Simulation summary

We ran DFT (r2SCAN) on ZrPd5Pt2 (space group Pbam) and found that its L* is 84, its a* (CIELAB colour) is 0.00, its CIE b* is 5 and its C* (CIELAB color) is 5.
When Zr4Au3 (space group I4/mmm) is calculated with DFT (r2SCAN), the L* is 78, the a* (CIELAB colour) is 1, the CIE b* is -3 and the C* (CIELAB color) is 4.